Calculated properties

* OH-terminated amorphous SiO2 (4.1 OH nm⁻²), (1,3-cyclohexadiene)(p-cymene)ruthenium adsorbed on a full inhibitor layer of acetic acid (bound by AcOH + OH* → C2H3O2* + H2O; 3.4 per nm²), in-plane cell area 1.45 nm²: transition-state theory on r²SCAN+rVV10 (remark: not checked against measurements; one patch of a glass that a learned potential made; the slab has a lower form; with estimated vibrations) Arrhenius activation energy of molecular desorption (250 °C) 0.76 eV, log10 of the prefactor of molecular desorption in s⁻¹ (250 °C) 18.9, log10 of the rate constant of molecular desorption in s⁻¹ (150 °C) 9.8, log10 of the rate constant of molecular desorption in s⁻¹ (250 °C) 11.6, log10 of the rate constant of molecular desorption in s⁻¹ (350 °C) 12.8
* pristine W(110), Hf(NO3)4 adsorbed on a full inhibitor layer of acetic acid (bound by AcOH → C2H3O2* + ½ H2; 7.4 per nm²), less one molecule per cell,, in-plane cell area 1.48 nm²: transition-state theory on optB88-vdW//r²SCAN+rVV10 (remark: not checked against measurements; the adsorbed precursor is ionized, so this holds only at about one per cell; with estimated vibrations) Arrhenius activation energy of molecular desorption (250 °C) 1.16 eV, log10 of the rate constant of molecular desorption in s⁻¹ (150 °C) 3.9, log10 of the rate constant of molecular desorption in s⁻¹ (250 °C) 6.5, log10 of the rate constant of molecular desorption in s⁻¹ (350 °C) 8.3
* pristine Ru(0001), MoO2Br2 adsorbed, in-plane cell area 1.01 nm²: transition-state theory on r²SCAN+rVV10 (remark: the adsorbed molecule has a nearly broken bond) Arrhenius activation energy of molecular desorption (250 °C) 4.19 eV, log10 of the prefactor of molecular desorption in s⁻¹ (250 °C) 18.1, log10 of the rate constant of molecular desorption in s⁻¹ (150 °C) -31.8, log10 of the rate constant of molecular desorption in s⁻¹ (250 °C) -22.3, log10 of the rate constant of molecular desorption in s⁻¹ (350 °C) -15.8, log10 of the rate constant of molecular desorption in s⁻¹ (450 °C) -11.2
* OH-terminated amorphous HfO2 (6.7 OH nm⁻²), trichloro(cyclopentadienyl)hafnium adsorbed on a full inhibitor layer of bis(dimethylamino)dimethylsilane (bound by SiMe2(NMe2)2 + H* → SiC4H12N* + C2H7N; 1.7 per nm²), less one molecule per cell,, in-plane cell area 1.19 nm²: transition-state theory on HSE06-D3(BJ)//r²SCAN+rVV10 (remark: not checked against measurements; one patch of a glass that a learned potential made; with estimated vibrations) Arrhenius activation energy of molecular desorption (250 °C) 1.56 eV, log10 of the rate constant of molecular desorption in s⁻¹ (150 °C) 1.2, log10 of the rate constant of molecular desorption in s⁻¹ (250 °C) 4.8, log10 of the rate constant of molecular desorption in s⁻¹ (350 °C) 7.2